According to MACE-MPA-0 (machine-learned potential), WMoN2 (P-3m1) (remark: without LO-TO splitting) has a highest zone-center phonon of 632 cm-1.

At the PBEsol level, Sn2Sb2Te5 (P-1) shows a volume of 32 Å³/atom.

At the PBEsol level, Ge₂BiSbTe₅ (P1) (P1 order with 56% unlike pairs) shows a volume of 31 Å³/atom.

According to MACE-MPA-0 (machine-learned potential), Co₂PdSi₆ (P3̄m1) has a volume of 14 Å³/atom.

According to AM05, AlNbO4 (Pnc2) (remark: without LO-TO splitting) has a highest zone-center phonon of 867 cm-1.

According to PBEsol, NbFeCoSi (F4̄3m) (+3% uniaxial strain along [110]) has a magnetic moment of 0.5 μB/atom.

At the PET-MAD-S 1.6 (machine-learned potential) level, lead(II) zirconate (P4mm) (-1.5% biaxial strain in the (001) plane) shows an energy relative to the unstrained cell of 4.683 meV/atom and a mean in-plane stress, positive in tension of -3.440 GPa.

At the PET-MAD-S 1.6 (machine-learned potential) level, a sheet of HfZrSe2Te2 (+2% uniaxial strain along a shortest lattice vector, other dimensions held) shows an energy relative to the unstrained cell of 2.778 meV/atom and a uniaxial stress, positive in tension of 1.018 N/m.

At the LDA level, Ga₂GeSiO₇ (Cm) (remark: doubtful) shows a hole mass (harmonic mean over directions) of 2.001 m_e.

At the r2SCAN level, Re₂RuB₂ (P4/mbm) shows a formation energy of -0.1 eV/atom.

At the r2SCAN level, Hf₃Zr₃N₄O₆ (Cm) (+3% uniaxial strain along [010]) shows a calculated band gap of 3.3 eV.

At the r2SCAN+rVV10 level, BaPbGe₂O₆ (P4/mmm) shows a formation energy of -2.0 eV/atom.

At the PBEsol level, CdHgTe2 (P3m1) shows a volume of 35 Å³/atom.

At the r2SCAN level, Cs₄SnPb₃Br₁₂ (Im3̄m) shows an electron effective mass of 0.21 m_e.

At the PBE level, Rb₃NbO₈ (I4̄2m) (-0.5% biaxial strain in the (100) plane) (remark: doubtful) shows a hole mass (harmonic mean over directions) of 4.572 m_e.

According to PBEsol, TiPt₃S₆Se₂ (P3m1) (remark: doubtful: it includes the strain energy of another functional's geometry) has a formation energy of -0.7 eV/atom.

According to Stillinger-Weber (force field), Cd2HgZn2S5 (Cm) (-0.5% uniaxial strain along [010]) has a volume of 23 Å³/atom.

At the GLLB-SC level, mercurous tellurite (Pma2) shows a calculated band gap of 3.5 eV.

According to PBEsol, tetragonal rutile vanadium(IV) oxide has a density of states within about 0.2 eV of the Fermi level of 0.503 states/eV per atom and a spin polarisation near the Fermi level of 83.02 %.

According to PBE+D3(BJ), Ti₄S₂Se₃Te₃ (P3m1) (on the lattice of Mo4S2Se3Te3) (remark: doubtful) has a density of states within about 0.4 eV of the Fermi level of 0.718 states/eV per atom.

At the revPBE level, LiIn₃ (P6₃/mmc) shows a calculated band gap of 0.0 eV.

At the PBE level, GaAlP₂ (R3m) (remark: without LO-TO splitting) shows a highest zone-center phonon of 426 cm-1.

According to HSE06, a two-dimensional crystal of CuGaBr₄ (+4% biaxial strain in its plane) has an ionization potential of 6.3 eV.

At the r2SCAN level, Ca₃Zr₃In₂C₂ (P4̄m2) shows a density of states within about 0.2 eV of the Fermi level of 0.283 states/eV per atom.

According to optB86b-vdW, SnPbGe₂ (P4̄m2) (-1% biaxial strain in the (110) plane) (remark: doubtful) has a density of states within about 0.2 eV of the Fermi level of 0.128 states/eV per atom.

At the SevenNet-0 (machine-learned potential) level, MgLi2 (Fd-3m) (+2% biaxial strain in the (001) plane) shows a volume of 20 Å³/atom.

At the PET-OMat-S+D3(BJ) (machine-learned potential) level, ZrSSe (P3m1) shows a volume of 23 Å³/atom.

At the LDA level, a sheet of Sb2S3 (+2.4% uniaxial strain along a shortest lattice vector) shows an energy relative to the unstrained cell of 3.478 meV/atom and a uniaxial stress, positive in tension of 1.807 N/m.

At the PBEsol level, B₂NP (P3m1) shows a formation energy of -0.3 eV/atom.

According to WC, γ-nickel has a magnetic moment of 0.7 μB/atom. In the lab, it shows a saturation moment per atom of 0.6 μB (fcc).

At the optB88-vdW level, hcp Ag (P63/mmc) (+2.4% biaxial strain in the (10-10) plane, other dimensions held) (remark: without LO-TO splitting) shows a highest zone-center phonon of 154 cm-1.

At the r2SCAN level, Pd (Fm-3m) shows a density of states within about 0.2 eV of the Fermi level of 2.062 states/eV per atom and a mean Fermi velocity of 2.893 10⁵ m/s.